Simulation summary

clean 4H-SiC (11-20), S atom (bonded to H and C, and to Si of the surface) of intact adsorbed EtSH, coverage 0.93 per nm² / PBEsol ΔSCF on r2SCAN+rVV10 geometries (remark: its lab check passed, but had no case like this; at best metastable, as a reacted form is lower) / binding energy E_b of the sulfur 2p3/2 level with respect to the vacuum level of the surface without adsorbates (calibrated to one measured line) 169.64 eV
clean TiN(100) slab, S atom (bonded to C, and to Ti of the surface) of intact adsorbed COS, coverage 0.86 per nm² / r2SCAN ΔSCF on r2SCAN+rVV10 geometries (remark: its lab check passed, but had no case like this) / S 2p3/2 BE (vs. E_F, one-point calibration to experiment) 161.87 eV
clean In0.5Ga0.5As(110) slab, S atom (in F3S, which has no bond to the surface; bonded to 3 F) of reacted SF6 (split into F3S (with no bond to the surface), F (on In), F (on As) and F (on Ga)), coverage 0.69 per nm² / PBEsol ΔSCF on r2SCAN+rVV10 geometries (remark: its lab check passed, but had no case like this; the alloy is an ordered stand-in; other products may be lower; less sure, as electrons probably drifted into a level that the hole pulls down; a charge-transfer final state, so the main line may lie higher; functionals disagree widely) / binding energy E_b of the sulfur 2p3/2 level with respect to the vacuum level of the surface without adsorbates (calibrated to one measured line) 174.01 eV
hydroxylated (001) surface of anatase TiO2 with 4.7 terminal OH groups per nm², S atom (in CH3O3S; bonded to 3 O and C) of the adsorbed product of the step OH* + MeSO3H → O3SMe* + H2O, coverage 0.78 per nm² / r2SCAN ΔSCF on r2SCAN+rVV10 geometries (remark: its lab check passed, but had no case like this; the real surface's full reconstruction is left out; the product may have lower forms) / binding energy E_b of the sulfur 2p3/2 level with respect to the vacuum level of the surface without adsorbates (calibrated to one measured line) 174.11 eV
monoclinic HfO2(-111) fluorinated to 18.3 F atoms/nm², S atom (in F3S, which has no bond to the surface; bonded to 3 F) of reacted SF4 (split into F3S (with no bond to the surface) and F (on Hf)), coverage 0.76 per nm² / PBEsol ΔSCF on r2SCAN+rVV10 geometries (remark: its lab check passed, but had no case like this; the surface is metastable, as it has a lower form; other products may be lower; less sure, as electrons probably drifted into a level that the hole pulls down; functionals disagree widely) / binding energy E_b of the sulfur 2p3/2 level with respect to the vacuum level of the surface without adsorbates (calibrated to one measured line) 177.58 eV
clean Ni(111), S atom (in C2H5S; bonded to C, and to 3 Ni of the surface) of reacted EtSH (split into C2H5S (on Ni) and H (on Ni)), coverage 1.20 per nm² / PBEsol ΔSCF on r2SCAN+rVV10 geometries (remark: its lab check passed, but had no case like this; other products may be lower) / S 2p3/2 BE (vs. E_F, one-point calibration to experiment) 162.43 eV